Computed values

hexagonal Sc3PbB5 (space group P-6m2) by r2SCAN meta-GGA => enthalpy of formation -0.8 eV/atom
Rb3Lu2Sc7Te12 (space group C2/m) by r2SCAN+rVV10 => enthalpy of formation -1.4 eV/atom
LuAg3O6 (space group P3121) by r2SCAN meta-GGA => enthalpy of formation -1.0 eV/atom
triclinic Mg11InSe4S8 (space group P1) by r2SCANh => enthalpy of formation -1.5 eV/atom
monoclinic CuBe2AlS4 (space group Pc) by r2SCAN meta-GGA => enthalpy of formation -1.1 eV/atom
trigonal TlHf2AsSe2 (space group P-3m1) by r2SCAN+rVV10 => enthalpy of formation -1.1 eV/atom
orthorhombic HfNiP (space group Pnma) by r2SCAN meta-GGA => enthalpy of formation -1.1 eV/atom
rhombohedral Zn2ZrTe4 (space group R-3m) by r2SCAN meta-GGA => enthalpy of formation -0.6 eV/atom
tetragonal Tl3PaF8 (space group I4/mcm) by PBE0 => enthalpy of formation -3.0 eV/atom
orthorhombic BaLaPdGe (space group Pmmn) by r2SCAN+rVV10 => enthalpy of formation -0.8 eV/atom
trigonal BaSr2Mg2Cu2As2P2 (space group P-31m) by HSE06 hybrid DFT => enthalpy of formation -1.0 eV/atom
monoclinic Tl2PbZrS4 (space group C2/c) by r2SCAN+rVV10 => enthalpy of formation -1.1 eV/atom
Sr7LaFeNb15O48 (space group P1) by r2SCAN meta-GGA => enthalpy of formation -3.1 eV/atom
rhombohedral KTlSn2O3 (space group R3) by r2SCAN meta-GGA => enthalpy of formation -1.3 eV/atom
triclinic Zn8Ga4TaSb3N16 (space group P1) by r2SCAN meta-GGA => enthalpy of formation -0.3 eV/atom
tetragonal CsTa34S4 (space group P4/mmm) by r2SCAN meta-GGA => enthalpy of formation -0.2 eV/atom
orthorhombic NaZn2AlO4 (space group Pmn21) by r2SCAN meta-GGA => enthalpy of formation -2.2 eV/atom
trigonal FeRh3Zn2 (space group P-3m1) by r2SCAN meta-GGA => enthalpy of formation -0.4 eV/atom
InAsSe3 (space group Cmc21) by HSE06+D3 => enthalpy of formation -0.4 eV/atom
tetragonal HfNbC2 (space group P4/nmm) by DFT (PBEsol) => enthalpy of formation -0.8 eV/atom
orthorhombic SnMoO4 (space group Pnma) by r2SCAN meta-GGA => enthalpy of formation -1.9 eV/atom
cubic K4Na4Tl3InAl4F24 (space group P-43m) by r2SCAN+rVV10 => enthalpy of formation -3.2 eV/atom
trigonal MnFeCo3Si (space group P3m1) by r2SCAN meta-GGA => enthalpy of formation -0.4 eV/atom
tetragonal BaO3 (space group P-421m) by r2SCAN meta-GGA => enthalpy of formation -1.4 eV/atom